[GGA-PBEsol] BaCo2As2 (I4/mmm), +3% biaxial strain in the (001) plane: perpendicular strain ε⊥ along the (001) normal = -3.898 %
[PBE+U] Cr2Na4O12Ti3 (P1, no. 1): V/N = 11.4 Å3/atom
[r²SCAN] C2SiZr (P3m1, no. 156): a-axis lattice constant = 3.310 Å, cell parameter along the c axis = 16.85 Å, calculated density = 4.465 g/cm3, average nearest-neighbor distance = 1.985 Å, minimum first-shell coordination distance d_min of C = 1.880 Å, longest C bond length in the first coordination shell = 2.211 Å
[PET-OMat-S (machine-learned potential)] K3BaSe2I (P4/mmm): second-order elastic constant C44 = 3.30 GPa, Voigt-Reuss-Hill Poisson ratio ν_VRH = 0.318, polycrystalline P-wave velocity = 3.171 km s⁻¹, transverse sound velocity vt of the polycrystalline aggregate = 1.637 km s⁻¹, elastic Debye temperature θD = 154.2 K
[GGA-PBE] Ba2CrCuF8 (Fmmm, no. 69), +0.75% biaxial strain in the (100) plane (remark: doubtful): N(E) within ~0.4 eV of EF = 0.388 states/eV per atom, degree of spin polarisation around EF = 43.25 %
[r²SCAN] Br5Cs3Na2 (I4/mmm, no. 139) (remark: doubtful): hole effective mass (harmonic mean over directions) = 2.035 mₑ
[vdW-DF2] ClINi, freestanding sheet, +0.5% biaxial strain in its plane (remark: doubtful): EA = 6.19 eV
[PET-OMAD-S (machine-learned potential)] Pb2S6ScTa (Pmna, no. 53): E_f = -0.96 eV per atom